DFT results

orthorhombic Cd2ZnS3 in Imm2, #44 by HSE → calculated min. direct gap 2.37 eV